First-principles data

Compound, Symmetry, Theory, Bulk elastic modulus [GPa]
Os15 Pd1 Si16, "R3, No. 146", DFT (r2SCAN), 207
WC-type ZrSe, P-6m2, DFT (r2SCAN), 126
Cs4 Cu2 Hg1 O4, "C2/m, No. 12", r2SCAN+U, 24
Hf1 Lu1 O2 P1, "P3m1, No. 156", r2SCAN+rVV10, 166
Ir5Sn6Bi, I4mm, DFT (r2SCAN), 151
Mg1 O7 V3, "Cm, No. 8", r2SCAN+U, 88
V3Co3O, Fd-3m, DFT (r2SCAN), 232
As1 Re1 Se1, "Pmn21, No. 31", r2SCAN+rVV10, 158
Zn(OH)2·H2O, P31c, DFT (r2SCAN), 27
Sc7B8O3, P-3m1, DFT (r2SCAN), 190
KInOS, I212121, DFT (r2SCAN), 34
NiPt7Si8, Pm, DFT (r2SCAN), 187
Pb2MgMn2Se3Br4, C2/m, r2SCAN+U+rVV10, 39
Cs1 O8 V3, "P21/m, No. 11", r2SCAN+U, 32
Ti3Te2, I4/mmm, DFT (PBEsol), 52
C3 O1 Sc1 Zr3, "P4/mmm, No. 123", DFT (r2SCAN), 220